crystal	space group	system	method	result
AgNCO	R3m, rhombohedral	-	GGA-PBEsol	lowest zone-center optical phonon frequency (negative if imaginary) 51.05 1/cm; ⟨ε_∞⟩ 3.475; static refractive index n(0) averaged over directions 1.864; birefringence Δn (n_e − n_o) 0.369
NaBaHfNbO6	F-43m, cubic	-	r²SCAN	average volume per atom 13.4 Å³ per atom
Fe5Co2Pd	I-4m2, tetragonal	biaxially strained by +0.5% in the (001) plane	r²SCAN	N(E) within ~0.2 eV of E_F 0.692 states/eV per atom; spin polarization P close to the Fermi level -65.07 %; largest atomic spin magnetic moment 2.932 μ_B
BaSiS3	C2/m, monoclinic	-	HSE	ΔH_f -1.48 eV atom⁻¹
YFe4Cu3O12	Im-3	spins parallel	AM05	N(E) within ~0.4 eV of E_F 0.617 states/eV per atom; spin polarization P close to the Fermi level -20.81 %; largest atomic spin magnetic moment 2.032 μ_B
AgCu2PSe4	P-42m, tetragonal	-	optB88-vdW	ΔH_f 0.16 eV atom⁻¹
Ti2NbAl9	C2/m, monoclinic	-	r²SCAN	length of lattice vector a 9.393 angstrom; lattice constant b 3.820 angstrom; length of lattice vector c 11.47 angstrom; ρ_calc 3.813 g/cm^3; mean distance to the closest neighbouring atom 2.699 angstrom; angle between the a and c axes of the conventional cell 114.1 degrees
ScTiP2	R-3m, rhombohedral	constrained to the ScHfP2 lattice	GGA-PBEsol	single-crystal elastic constant C13 58.16 GPa; single-crystal elastic constant C33 159.0 GPa; single-crystal elastic constant C44 78.75 GPa; VRH Poisson's ratio 0.213; longitudinal wave speed c_L in a polycrystal 6.989 km/s; v_t (polycrystal) 4.218 km/s
YPd4Cu2Ga	R-3m, rhombohedral	-	r²SCAN	average volume per atom 15.4 Å³ per atom
CoPt2Ni9	P-3m1	-0.5% biaxial strain in the (0001) plane	EAM (force field)	average volume per atom 11.2 Å³ per atom
Hg4Se3S	Cc, monoclinic	-	MVS	median photon energy hν for optical transitions 5.040 eV
V2Ti2O7	C2/m, monoclinic	-	HSE	largest atomic spin magnetic moment 1.861 μ_B